1. GaAl3N2As2 in Pm, no. 6, Al-site Si (site 1 of 3), 1 out of 12: r²SCAN density of electronic states g(E) within roughly 0.4 eV on either side of the Fermi level 0.086 states/eV per atom
2. beta′-molybdic anhydride, Mo-site Y (site 2 of 2), 1 out of 8: PBEsol largest local spin magnetic moment μ_spin 0.566 μ_B
3. In2ZrSe3 in P2_1/m, no. 11: rVV10 formation energy -0.84 eV atom⁻¹
4. Cs2Br2ClF3 in P3m1: r²SCAN+D4 (remark: doubtful: it includes the strain energy of another functional's geometry) mixing energy relative to CsBrF2 and CsBrCl2 in the P63/mmc structure 5.790 meV/atom